Calculated properties

Formula; Symmetry; System; experimental value; Theory; Remark; Result
AgAl; R-3m; (11-20) surface, 7.3 Å film; -; PBE+D3(BJ); -; electron work function 4.4 eV
HfZr2TiN4; R3m; neutral C interstitial, 32-atom cell, from the pure elements; -; PBE; -; E_f 4.4 eV
ScNb2VB4; Amm2; Cr substituting for V, 1 in 4; -; r2SCAN; -; electronic DOS in a window of about ±0.4 eV centered on the Fermi energy 0.422 states/eV per atom
2H-copper indium oxide; P63/mmc, #194; (11-20) face, 8.3 Å thick film; -; PBE+D4; -; electron affinity χ 4.3 eV
K2S; Fm-3m; (111) surface, 4.2 Å film; -; PBE; -; computed bandgap 2.0 eV
W4Se7S; -; Sb substituting for W (next to 6 Se) in a sheet, 25% Sb; -; HSE06; doubtful; "computed widest gap in the density of states around E_F 0.437 eV; total magnetization of the cell 1 μB; largest local spin magnetic moment μ_spin 0.257 μB"
Zr4CN3; Pm-3m, #221; neutral missing nitrogen atom (v_N), 32-atom host supercell, chemical potentials taken from the elemental phases; -; r2SCAN; doubtful: it includes the strain energy of another functional's geometry; E_f 3.9 eV
InGaPAs; Pm; (010) surface, 6.1 Å film; -; HSE06@PBE; -; electron affinity χ 4.4 eV
Cd5ZnO6; P-3m1, #164; -; -; r2SCAN; -; "cell parameter a 3.282 Å; c 16.19 Å"
yellow-phase caesium lead iodide; -; (010) face, 4.8 Å thick film; -; revPBE; -; electron affinity χ 2.5 eV
Na3YIn2S6; C2/m, #12; -; -; LDA; -; ΔH_mix relative to NaInS2 (R-3m) and NaYS2 (R-3m) 25.44 meV atom⁻¹
antimony(III) sulfide; C2/m, #12; ultrathin sheet, layer count 1; -; PBE+D3(BJ); -; ΔH_f -0.3 eV atom⁻¹
CoNiSi; Pnma, #62; (010) face, 3.6 Å thick film; -; PBEsol; -; surface formation energy 2.5 J/m2
Hf2GeSi3; C2, #5; (100) face, 4.4 Å thick film; -; PBE; -; electronic DOS in a window of about ±0.2 eV centered on the Fermi energy 0.571 states/eV per atom
LaRu3GeSi; P-6c2, #188; arsenic-for-germanium substitution (As_Ge), with 16.7% arsenic; -; r2SCAN; -; electronic DOS in a window of about ±0.4 eV centered on the Fermi energy 0.749 states/eV per atom
HfO2; Pca21; -; HfO2 (tetragonal, P42/nmc): density 10010 kg/m³, or 10.01 g/cm³; PBE; -; "cell parameter a 5.288 Å; lattice parameter b 5.069 Å; c 5.100 Å; calculated density 10.23 g cm⁻³; average nearest-neighbor distance ⟨d_NN⟩ 2.076 Å; shortest interatomic contact 2.048 Å"
SnGe2N4; P21/m, #11; (010) face, 4.8 Å thick film; -; SevenNet-l3i5 (machine-learned potential); -; surface formation energy 1.7 J/m2
CrRu2Si; Fm-3m, #225; -; -; PBEsol; not the ground state; net magnetization 0.5 μB per atom
CoTe; P63/mmc; (10-10) surface, 10.0 Å film; -; PBE; doubtful: it includes the strain energy of another functional's geometry; surface formation energy 0.9 J/m2
PbCdS2; R-3m; (10-10) surface, 5.8 Å film; -; PBE+D3(BJ); -; ionization potential 5.0 eV
K2Se3; Cmc21; (110) surface, 6.0 Å film; -; WC; doubtful: it includes the strain energy of another functional's geometry; surface formation energy 0.2 J/m2
MgZrRuGa; F-43m, #216; titanium-for-zirconium substitution (Ti_Zr), substitution level 1/8; -; PBE; -; electronic DOS in a window of about ±0.4 eV centered on the Fermi energy 0.579 states/eV per atom
alpha-TeO2; P41212; (001) surface, 7.4 Å film; -; PET-OMat-S (machine-learned potential); -; surface formation energy 0.0 J/m2
Zn4S3Se; Amm2, #38; -; -; LDA; -; atomic volume 19 Å³ per atom
zinc-blende ZnS; F-43m; (110) surface, 5.7 Å film; bulk ZnS (cubic, F-43m): band gap 3.8 eV (single crystal); PBE0@PBE; -; computed direct band gap 4.354 eV
rutile-type zirconium oxide; P42/mnm, #136; neutral missing zirconium atom (v_Zr), 24-atom supercell, O-rich conditions; -; r²SCAN+rVV10; doubtful: it includes the strain energy of another functional's geometry; E_f 6.6 eV
RuIr; P4/mmm, #123; (110) face, 9.6 Å thick film; -; LDA; -; electronic DOS in a window of about ±0.2 eV centered on the Fermi energy 1.320 states/eV per atom
Zr4As5P3; Pm; -; -; PBEsol; -; "electronic DOS in a window of about ±0.4 eV centered on the Fermi energy 0.185 states/eV per atom; ΔH_mix relative to ZrAs2 (Pnma) and ZrP2 (Pnma) 12.29 meV atom⁻¹"
Mg2SnS3; P-3m1, #164; (10-10) face, 6.6 Å thick film; -; WC; -; ionization potential 5.7 eV
WMoGe2Si2; C2/m; (110) surface, 9.1 Å film; -; PBE; -; surface formation energy 1.8 J/m2
As; Cmce; sheet, 1 layer; -; r2SCAN; -; electron affinity χ 3.8 eV
rock-salt CaTe; Fm-3m; (110) surface, 6.7 Å film; -; HSE06; -; ionization potential 4.3 eV